When ZrTi3Si4 in Pm is calculated with GGA-PBE, the DOS near E_F (about ±0.4 eV) is 0.411 states/eV per atom.
We ran r²SCAN on a carbon substitutional on nitrogen (C_N) (site 2 of 3) in TaNb3PN3 in Pm (1 in 12) and found that its a-axis lattice constant is 5.315 Å, its unit-cell parameter b is 3.050 Å, its lattice parameter c is 5.996 Å, its average nearest-neighbor distance at the 6-coordinate dopant site is 2.319 Å and its volumetric strain based on volume per atom is 0.331 %.
In experiments on the (001) surface of Mo (Im-3m), the work function is 4.5 eV (single crystal, (001) face, thermionic emission). We ran r²SCAN on the (001) surface of Mo in Im-3m (6.3 Å film) and found that its work function Φ is 3.76 eV.
When the (010) facet of PbSnS2 in Amm2 (6.1 Å film) is calculated with GGA-PBEsol, the E_vac − E_CBM is 4.08 eV.
When the (100) facet of SnSiO4 in C2 (5.0 Å film) is calculated with MACE-MPA-0 (machine-learned potential), the surface energy γ is 1.11 J/m2.
When the (010) facet of orthorhombic dimolybdenum carbide (6.1 Å film) is calculated with GGA-PBEsol (remark: doubtful: it includes the strain energy of another functional's geometry), the surface energy γ is 3.45 J/m2.
We ran MACE-MPA-0 (machine-learned potential) on the (001) facet of Cu2MnSn in Cmcm (6.5 Å film) and found that its surface energy γ is 0.92 J/m2.
We ran SevenNet-0 (machine-learned potential) on SiGeO4 in Cmmm and found that its V/N is 8.9 Å3/atom.